According to r²SCAN, CrTiNbO$_6$ (space group P$\bar{4}$2$_1$m) (remark: the magnetic order is undecided) has a largest atomic moment of 2.39 μB, a magnetisation of 0.36 T and a lead of parallel spins over the best other order of 0.0 meV per magnetic atom.
At the r²SCAN+U+rVV10 with independent particles and r²SCAN+U+rVV10's gap, where absorption reaches 1 per μm level, LuCuO3 (space group Pnma) (remark: by direct transitions alone, 0.05 eV above the indirect gap) shows a photon energy at which absorption reaches 1 per μm of 1.23 eV.
At the r²SCAN level, raspite-type PbWO$_4$ shows a net magnetic moment of 0.00 μB/atom.
At the HSE06 level, TlCr3V2S8 (space group Cm) shows a calculated least direct gap of 1.79 eV.
At the HSE06 level, BaBiCuSe$_3$ (space group Pnma) shows a calculated band gap of 1.48 eV.
At the a photodiode's simulation (drift-diffusion, with HSE06's gap and AMSET on r²SCAN's bands) level, Li10Au3Zn4GaAl2As10 (space group C222) (wavelength: 780, thickness: 2500, diameter: 30, bias: 5, gap: HSE06, bands: semilocal) shows a photodiode bandwidth of 21.69 GHz, a quantum efficiency at 780 nm of 100 %, a bandwidth-efficiency product of 21.69 GHz and a saturation current density of 2590.3 A/cm².
According to PBEsol, Sr4RuSi (space group P4/nmm) has a calculated band gap of 0.00 eV.
According to r²SCAN, Sc$_2$Mg$_{12}$N$_3$ (space group R$\bar{3}$m) has a bulk modulus of 59 GPa.
According to Boltzmann transport at a constant relaxation time (r²SCAN's bands fitted to HSE06's, with spin-orbit coupling), Cs$_2$MgHgBr$_6$ (space group Fm$\bar{3}$m) (temperature: 600, bands: hse06, doping: 21) has a peak power factor with electrons at 600 K for 10 fs of 5.0 μW/(cm K²), a peak power factor with electrons at 600 K for 10 fs along the best axis of 5.0 μW/(cm K²), a ratio of the best axis's peak power factor with electrons at 600 K to the worst axis's at that doping of 1.0, a Seebeck coefficient with 10²¹ holes per cm³ at 600 K from the bands alone of 167 μV/K, a conductivity mass with 10²¹ holes per cm³ at 600 K of 3.06 mₑ and a complexity factor with 10²¹ holes per cm³ at 600 K of 1.3.
At the r²SCAN+rVV10 level, a (01$\bar{1}$2)-oriented surface of Bi2Te3-type In$_2$Te$_3$ (space group R$\bar{3}$m) (remark: perhaps lowered by a distortion) shows a surface energy of 0.35 J/m2.
According to r²SCAN+rVV10, Cu$_2$Ag$_2$Sn (space group R$\bar{3}$m) has a density of 9.75 g/cm³, an energy above competing phases of 96 meV/atom, a cohesive energy of 3.52 eV/atom and a states at Fermi level of 0.23 per eV per atom.
At the r²SCAN level, ZnGa$_2$SnN$_4$ (space group I$\bar{4}$) shows an electronic permittivity by r2SCAN of 6.37.